crystal & symmetry & theory & calculated band gap E$_g$ [eV] \\
\hline
Rb2O & R-3m & PBEsol & 0.32 \\